Calculated properties

1. CO adsorbed on bare Si(111), with adatoms and rest atoms (2×2), coverage 0.65 per nm², intact: r²SCAN+rVV10 (remark: at best metastable, as a reacted form is lower in r2SCAN+rVV10) adsorption-induced deformation energy of the surface 0.09 eV, energy cost of distorting the adsorbate from its free geometry to its adsorbed geometry 0.01 eV, interaction energy of the deformed adsorbate and surface -0.34 eV, nonlocal correlation contribution to the adsorption energy (dispersion) -0.07 eV, change in zero-point energy upon adsorption 0.05 eV, maximum adsorbate vibrational wavenumber (harmonic approximation) 2062 cm^-1